First-principles data

r2SCAN+rVV10 run on Ga₄La₃Ge₄ (space group P2/m), neutral gallium vacancy (V_Ga) finished: M_tot(with vacancy) − M_tot(pristine) = 0.00 μ_B
r2SCAN+rVV10 run on Y₅Ge₃C (space group P6₃/mcm), (101̄1) slab (remark: perhaps lowered by a distortion) finished: γ_surf = 1.30 J/m2
r²SCAN run on VNbP (space group Pnma), (210) slab finished: electron work function = 4.31 eV
r²SCAN run on TbNb2N4 (space group Cmcm), (130) surface finished: γ_surf = 1.28 J/m2
G0W0 with spin-orbit coupling run on Zr₃Sr₄O₁₀ (space group Pbca) finished: computed band gap = 5.92 eV
r²SCAN run on GaCo₅Y₅ (space group Cmcm), neutral yttrium vacancy (V_Y), Y-rich finished: E_f = 2.38 eV
r²SCAN run on Sr24TaV15O64 (space group R3m) finished: mass density = 4.59 g/cm^3, formation energy ΔEcp relative to the most competing phases = 8 meV atom⁻¹, cohesive energy = 6.04 eV per atom
r2SCAN+U, Reuss's bound at 300 K run on double perovskite MoNiBa₂O₆ finished: Reuss-averaged bulk modulus at room temperature from r2SCAN with a Hubbard U correction = 136.0 GPa
r²SCAN run on BiLuSrBaO₆ (space group Pc) finished: net spin moment = 0.00 μ_B/atom
r2SCAN+D4 run on orthorhombic BiSbSe₃ (space group Pnma), neutral selenium vacancy (V_Se) finished: M_tot(with vacancy) − M_tot(pristine) = 0.00 μ_B
r2SCAN+rVV10 run on MgCu₂SiTe₄ (space group I4̄2m) finished: incompressibility = 55 GPa
r2SCAN, by a search for non-collinear orders run on iron dinitride (FeN₂) (space group Pnnm) finished: total magnetization from a noncollinear calculation = 1.88 μB per formula unit
r²SCAN run on FeTaGe (space group Pnma) finished: net spin moment = 0.00 μ_B/atom
r2SCAN with spin-orbit coupling run on Hg3BeTe4 (space group I-42m) finished: signed inversion gap at the r2SCAN level (positive if normal, negative if inverted) = 0.29 eV
r²SCAN run on Pt₆TiSm (space group P4/mmm) finished: incompressibility = 209 GPa
r²SCAN run on Tl₂Sm (space group Cmmm) finished: formation energy = -0.42 eV per atom
r2SCAN, against HSE06's band edges run on perovskite YGaO3 (space group Pnma), interstitial Fe finished: position of the defect's donor level below E_CBM = 1.14 eV, acceptor energy level EA measured from the top of the valence band = 5.49 eV, ionisation energy of the defect's deepest level with respect to the closer band edge = 2.40 eV
r2SCAN+rVV10 run on MgHg2Cd2Te5 (space group I-4m2), interstitial Na (remark: may include the filling of a band) finished: binding energy of a single interstitial Na atom = 0.60 eV, voltage on addition of one Na atom = 0.60 V
HSE run on ZnMg₂LaP₃ (space group P6₃/mmc) finished: computed band gap = 1.09 eV
r²SCAN run on K₂SiN₂ (space group Ibam) finished: mass density = 2.71 g/cm^3, formation energy ΔEcp relative to the most competing phases = 6 meV atom⁻¹, cohesive energy = 3.90 eV per atom
r²SCAN run on Ag₃₂HfY₃₁ (space group Im3̄m) finished: shear modulus G = 30 GPa, Young's modulus E = 80 GPa
r²SCAN run on Fe4Ni5 (space group I4/mmm) finished: equilibrium crystal shape (ECS) elongation = 1, flatness of the Wulff polyhedron = 1, largest {hkl} Wulff area fraction = 51 %, Wulff-shape surface energy Σγ_hkl A_hkl/ΣA_hkl = 2.327 J/m2, formation energy of a 5 nm nanoparticle = 0.125 eV per atom, Wulff shape sphericity Ψ = 0.95
r²SCAN run on Y2AsO (space group Pmmn) finished: shear modulus G = 51 GPa, Young's modulus E = 129 GPa
r2SCAN+rVV10 run on Pb₂TeS (space group R3̄m) finished: formation energy = -0.56 eV per atom